Calculated properties

Task: estimate the LAK on r²SCAN geometries result for an O atom (bonded to 3 Ga at 1.85 to 1.94 Å) in Ga2O3 in the amorphous state (undefected host, quenched structure no. 2) (remark: such values missed their lab check; a learned potential made the glass).
Answer: electric quadrupole coupling constant C_Q of the O-17 nucleus 5.07 MHz

Q: What does HSE06 on r²SCAN geometries give for an O atom (bonded to 3 In and 1 Zn; 3.86 Å from the defect) at interstitial H (charge -1; as H on metal; nearest metals In at 1.9 Å, In at 2.1 Å, Ga at 2.2 Å, Zn at 3.0 Å and Zn at 3.1 Å) in amorphous InGaZnO_x (In/Ga/Zn molar ratio 5/1/3) (remark: such values missed their lab check; a learned potential made the glass; usually not the lowest form at this charge)?
A: The electric quadrupole coupling constant C_Q of the O-17 nucleus is -2.74 MHz.

Task: estimate the r²SCAN with semicore states result for an O atom (bonded to 4 In at 2.07 to 2.30 Å) in amorphous In-Ga-O with In:Ga = 3:1 (undefected host, quenched structure no. 1) (remark: such values missed their lab check; a learned potential made the glass).
Answer: electric quadrupole coupling constant C_Q of the O-17 nucleus 3.25 MHz

Task: estimate the HSE06 on r²SCAN geometries result for an O atom (bonded to 2 In and 1 Ga; 2.76 Å from the defect) at an O vacancy holding two H (charge +2; as one H on metal and a hydroxyl; the missing O was bonded to 3 In; nearest metals In at 1.8 Å, In at 2.3 Å, In at 2.3 Å, In at 3.2 Å and In at 3.6 Å) in amorphous InGaZnO_x (In/Ga/Zn molar ratio 10/1/1) (remark: such values missed their lab check; a learned potential made the glass).
Answer: electric quadrupole coupling constant C_Q of the O-17 nucleus 6.39 MHz

Q: What does LAK on r²SCAN geometries give for an O atom (bonded to 1 In, 1 Ga and 2 Zn; 3.09 Å from the defect) at an O vacancy (charge +2; the missing O was bonded to 1 In and 2 Zn; nearest metals In at 2.3 Å, Zn at 2.6 Å, Zn at 2.9 Å, Zn at 2.9 Å and Zn at 3.1 Å) in amorphous In-Ga-Zn oxide (In:Ga:Zn = 1:3:6) (remark: such values missed their lab check; a learned potential made the glass)?
A: The electric quadrupole coupling constant C_Q of the O-17 nucleus is -3.14 MHz.

Task: estimate the LAK on r²SCAN geometries result for an O atom (bonded to 2 In and 1 Zn; 2.80 Å from the defect) at interstitial H (charge -1; as a hydroxyl; nearest metals Ga at 2.2 Å, Zn at 2.4 Å, In at 2.7 Å, Ga at 2.8 Å and Zn at 2.9 Å) in reduced-density amorphous InGaZnO4 (ρ = 5.53 g cm⁻³) (remark: such values missed their lab check; a learned potential made the glass; metals trap two of the electrons, and in HSE06 such forms are almost never as stable as charge +1; includes a lasting rearrangement of the glass).
Answer: electric quadrupole coupling constant C_Q of the O-17 nucleus 4.03 MHz

Q: What does HSE06 on r²SCAN geometries give for an O atom (bonded to 1 In and 2 Ga at 1.88 to 2.18 Å) in amorphous In-Ga-O with In:Ga = 1:1 (undefected host, quenched structure no. 2) (remark: such values missed their lab check; a learned potential made the glass)?
A: The electric quadrupole coupling constant C_Q of the O-17 nucleus is 4.77 MHz.

Task: estimate the r²SCAN result for an O atom (bonded to 2 Ga and 1 Zn; 3.84 Å from the defect) at interstitial H (charge -1; as H on metal; nearest metals Zn at 1.8 Å, In at 1.8 Å, Ga at 2.6 Å, Zn at 2.9 Å and Zn at 3.0 Å) in amorphous InGaZnO_x (In/Ga/Zn molar ratio 1/3/2) (remark: such values missed their lab check; a learned potential made the glass; usually not the lowest form at this charge).
Answer: electric quadrupole coupling constant C_Q of the O-17 nucleus 5.51 MHz and quadrupolar asymmetry parameter η_Q 0.83